DFT results

ordered In0.5Ga0.25Al0.25N [P3m1], (11-20) face, slab thickness = 8.4 Å / HSE06@PBE / calculated band gap: 1.8 eV
ordered Sn1.5Si0.5GeC [P3m1] / PBEsol (remark: doubtful: the cell and its end members may not have kept one structure) / energy of mixing from Sn3SiGe4 and Sn3SiC4 in the P3m1 structure: 52.71 meV/atom
GaAs, (110) face, slab thickness = 16.0 Å / revPBE / electron affinity: 3.9 eV [measured: electron affinity 4.07 eV (single crystal, (110) face, photoelectric threshold minus gap)]
HfS2, isolated sheet / PBEsol / ionization potential: 6.4 eV
NbMoW [P-3m1] / PBE / density of states within about 0.4 eV of the Fermi level: 0.542 states/eV per atom / energy of mixing from NbMo2 and NbW2 in the P-3m1 structure: -1.340 meV/atom
Ni3Sn2Sb2 [C2/m], (001) face, slab thickness = 5.2 Å / PBE / density of states within about 0.2 eV of the Fermi level: 0.629 states/eV per atom
TiSi [Cmmm], (100) face, slab thickness = 9.0 Å / PBEsol (remark: doubtful) / density of states within about 0.2 eV of the Fermi level: 0.772 states/eV per atom
CdSeO4 [Cmcm] / PBE+D3 (remark: doubtful: it includes the strain energy of another functional's geometry) / energy of formation: -0.9 eV per atom [measured: CdSeO4 (phase not stated): formation enthalpy -151.3 kcal/mol (298 K)]